{"formula": "La2Rh3Cu", "sg": "R-3m", "xc": "r2SCAN meta-GGA", "density of electronic states at εF [per eV per atom]": 0.53}
{"formula": "BaCa2Ga4", "sg": "Immm", "xc": "r2SCAN meta-GGA", "interband ε2 at 0.5 eV": 22, "interband ε2 at 0.75 eV": 22, "interband ε2 at 1 eV": 18, "interband ε2 at 1.25 eV": 18, "interband ε2 at 1.5 eV": 18, "interband ε2 at 2 eV": 15}
{"formula": "lithium americium oxide (Li5AmO6)", "sg": "C2/m, no. 12", "xc": "r2SCAN meta-GGA", "electron effective mass along a direction 5° from [101] [m0]": 2.2, "electron effective mass along a direction 5° from [10−1] [m0]": 3.2, "me*[010] [m0]": 6.1}
{"formula": "C15 ZrIr2", "xc": "r2SCAN meta-GGA", "interband ε2 at 0.5 eV": 36, "interband ε2 at 0.75 eV": 56, "interband ε2 at 1 eV": 35, "interband ε2 at 1.25 eV": 40, "interband ε2 at 1.5 eV": 48, "interband ε2 at 2 eV": 43}